Computed values

silicon carbide in P6₃mc, single Shockley stacking fault (1SSF) (4,2) on the (0001) plane, 6H structure, Zhdanov numbers read going to the Si-terminated face, 10×10²⁰ valence-band holes per cubic centimetre by LDA on r²SCAN geometries (remark: not checked against measurements) => fault energy per unit area 2.5 mJ/m²
germanium in Fd3̄m, intrinsic SF on (111), n = 10×10²⁰ cm⁻³ by PBEsol on r²SCAN geometries (remark: not checked against measurements) => fault energy per unit area 55.4 mJ/m²
beryllium in P6₃/mmc, I2 stacking fault on (0001) by r2SCAN (remark: not checked against measurements) => fault energy per unit area 531 mJ/m², unrelaxed fault energy 557 mJ/m²
gallium nitride in P6₃mc, growth-type intrinsic stacking fault (I1) on (0001), n = 10×10²⁰ cm⁻³ by LDA on r²SCAN geometries (remark: not checked against measurements) => fault energy per unit area 10.9 mJ/m²
indium phosphide in F4̄3m, intrinsic SF on (111), at a hole carrier density nh of 10×10^20 cm^-3 by r2SCAN (remark: not checked against measurements) => fault energy per unit area 19.8 mJ/m²
intrinsic stacking fault (ISF) on the (111) plane of random zincblende Cd₀.₂₅Zn₀.₇₅Te, no segregation by PBEsol on r²SCAN geometries (remark: the same calculation in r2SCAN missed its lab check) => stacking fault energy 17.2 mJ/m²
hafnium carbide in Fm3̄m, (111) coherent twin boundary with a cation twin plane by r2SCAN (remark: not checked against measurements) => fault energy per unit area 917 mJ/m²
GaAs in F-43m, coherent twin boundary on (111), a rotation twin, with 10×10²⁰ free holes per cm³ by PBEsol on r²SCAN geometries (remark: not checked against measurements) => fault energy per unit area 22.1 mJ/m²